First-principles data

InGa3AlBP6 (space group P1) | HSE06@PBE | calculated widest gap near the Fermi level 1.913 eV | calculated gap between filled and empty levels 1.913 eV
VSiC2 (space group P63mc), neutral C vacancy (next to 3 Si and 1 V), 32-atom cell, chemical potentials of the pure elements | LDA (remark: doubtful: it includes the strain energy of another functional's geometry) | formation energy 2.2 eV
aluminium trichloride (space group C2/m) | r2SCAN+D4 | formation energy -1.8 eV per atom [lab value: formation enthalpy = -704.2 kJ/mol (298.15 K)]
Ru3Ir (space group P-3m1), Ir-site Fe, x_Fe = 12.5% | r²SCAN | density of states within about 0.4 eV of the Fermi level 0.819 states/eV per atom | spin polarisation near the Fermi level 2.29 % | net spin moment of the cell 3.756 μB | largest spin moment on one atom 3.258 μB
PdAu3 (100) surface (space group I4/mmm), 4.1 Å slab | PET-OMAD-S (machine-learned potential) | surface energy 1.4 J/m²
ThCr2Si2-type BaRh2As2, As-site P, 1 of 10 replaced | PBEsol | density of states within about 0.4 eV of the Fermi level 0.647 states/eV per atom
VCr2O6 (001) surface (space group P42/mnm), 12.8 Å slab | rSCAN | largest spin moment on one atom 2.435 μB
ordered Si0.5Ge0.5 (space group Cm), neutral Si on the Ge site (site 3 of 5), Si-rich environment, 30 atoms per supercell | AM05 (remark: doubtful: it includes the strain energy of another functional's geometry) | formation energy 0.0 eV
PtCu2 (100) surface (space group C2/m), 4.0 Å slab | PBE (remark: doubtful) | density of states within about 0.2 eV of the Fermi level 0.706 states/eV per atom
α-ZrSi (space group Pnma), neutral Si interstitial, 32-atom cell | PBEsol | density of states within about 0.4 eV of the Fermi level 0.356 states/eV per atom
CoAg (space group R-3m), (11-20) surface, 5.4 Å film | PBE | surface energy 1.1 J/m²
boron monophosphide, 2D slab | CHGNet 0.3.0 (machine-learned potential) | mean in-plane Young's modulus of the sheet 95.53 N/m
CaTiO2Te (11-20) surface (space group P3m1), 3.7 Å slab | r²SCAN | electron affinity 3.1 eV
GdY2Fe9 (space group R3m) | r²SCAN | density of states within about 0.4 eV of the Fermi level 0.787 states/eV per atom | spin polarisation near the Fermi level -57.07 % | largest spin moment on one atom 6.483 μB
Al6As4SbP (space group C222) | LDA | volume 23 Å³ per atom
MgCdS2 (space group P3m1), neutral Cd-on-Mg antisite, 36-atom cell, from the pure elements | PET-OMat-S (machine-learned potential) | formation energy 1.5 eV
ordered In0.5Ga0.5S (space group P63mc) | HSE06+D3(BJ) | calculated smallest direct gap 2.006 eV
SnSiO4 (space group Cmmm), (010) surface, 12.9 Å film | PBE+D3 | electron affinity 6.2 eV
Fe6SSe5 (space group Pm), 2D slab, number of layers: 2 | rev-vdW-DF2 (remark: doubtful) | density of states within about 0.2 eV of the Fermi level 0.686 states/eV per atom
carborundum (11-20) surface (space group R-3m), 4.6 Å slab | PET-OMAD-S (machine-learned potential) | surface energy 2.5 J/m² [lab value: SiC (phase not stated): mean surface energy = 2.8 J/m² (ceramic)]
BiNbC2 (space group R3m) | PET-OMat-S+D3(BJ) (machine-learned potential) | formation energy 0.8 eV per atom
ordered In0.5Ga0.5N (space group R3m), neutral N vacancy (next to 3 Ga and 1 In), 28-atom cell, chemical potentials of the pure elements | PW91 (remark: doubtful: it includes the strain energy of another functional's geometry) | formation energy 2.4 eV
SrZn2N2 (110) surface (space group P2/m), 10.2 Å slab | PBEsol | density of states within about 0.2 eV of the Fermi level 0.086 states/eV per atom
CdSn2Te3 (space group P-3m1) | WC | volume 30 Å³ per atom